First-principles data

## Co5Ta in Cmmm, No. 65
optB88-vdW results
calculated band gap: 0.00 eV

## NaLi2YAs2 in P-3m1
PBEsol results
shear modulus (Hill average): 42.89 GPa
Young's modulus (Hill average): 98.02 GPa
elastic constant C11: 123.2 GPa
elastic constant C12: 23.15 GPa
elastic constant C13: 21.79 GPa

## LaScGa2 in P4/mmm, +1% uniaxial strain along [001]
mBEEF results
density of states within about 0.2 eV of the Fermi level: 0.588 states/eV per atom
mean Fermi velocity: 3.978 10⁵ m/s
energy relative to the unstrained cell: 1.462 meV/atom
uniaxial stress, positive in tension: 1.674 GPa

## HfNbO4 in I41md
LDA results
remark: doubtful: it includes the strain energy of another functional's geometry
formation energy: -3.33 eV per atom

## BiTe3 in P4/mmm, No. 123
PBEsol results
mean Fermi velocity: 11.70 10⁵ m/s
elastic constant C11: 73.03 GPa
elastic constant C12: 76.36 GPa
elastic constant C13: 25.55 GPa
elastic constant C33: 106.2 GPa
elastic constant C44: 2.86 GPa

## Zn2STe in P-4m2, +1.6% uniaxial strain along [001], other dimensions held
DD-PBE0 results
calculated smallest direct gap: 1.714 eV

## Zr3TiSeTe7 in Pm, No. 6
rVV10 results
bulk modulus: 31 GPa

## RbScF2BrCl in I4/mmm
PET-MAD-S 1.6 (machine-learned potential) results
volume: 24.3 Å³ per atom

## SrCaN12 in F222
r2SCAN results
formation energy: -0.21 eV per atom

## LiNbO3-type magnesium titanium trioxide
r2SCAN results
lattice constant a: 5.067 Å
lattice constant c: 13.73 Å
density: 3.921 g/cm³
mean distance to the nearest neighbour: 1.895 Å
shortest distance from Ti to its first shell of neighbours: 1.858 Å
longest distance from Ti to its first shell of neighbours: 1.858 Å
experiment: a = 5.077, c = 13.716 Å (LiNbO3-type, quenched from 21 GPa and 1600 °C, measured at ambient pressure, powder X-ray diffraction); MgTiO3 (hexagonal, R-3): density = 4 g/cm³ (approximate)

## TaP2 (tantalum diphosphide) in P-1, No. 2
HISS results
calculated band gap: 0.00 eV

## Ba4AsBr2Cl3 in Imm2, No. 44
PET-OMat-S (machine-learned potential) results
transverse speed of sound in a polycrystal: 1.543 km/s
elastic Debye temperature: 150.2 K

## MgCa2Te3 in P-3m1, No. 164
r2SCAN results
density: 4.443 g/cm³
mean distance to the nearest neighbour: 3.092 Å
lattice constant a: 4.406 Å
lattice constant c: 10.83 Å
mean distance from the Te site to its 6 nearest neighbours: 3.121 Å

## CaCs2GeCl6 in Fm-3m, No. 225
HSE06 results
remark: without LO-TO splitting
highest zone-center phonon: 263 cm⁻¹

## AlGa2BN4 in R3m, No. 160
r2SCAN results
formation energy: -0.79 eV per atom

## α-sodium aluminum dioxide in R-3m, No. 166
LAK results
median energy of the optical transitions: 13.59 eV